Calculated properties

Task: estimate the HSE result for a carbon atom occupying an oxygen lattice site in cassiterite (stannic oxide) (charge -1, spin 1/2, about C2v symmetry, nucleus: Sn with 6 O at 1.99 to 2.08 Å, 4.72 Å from the atom with the most spin) (remark: the isotropic part lacks core polarization).
Answer: smallest-magnitude principal value of the ¹¹⁹Sn hyperfine tensor 37.9 MHz, A(¹¹⁹Sn) principal value (middle in magnitude) 38.2 MHz and principal ¹¹⁹Sn hyperfine coupling constant of largest magnitude 40.3 MHz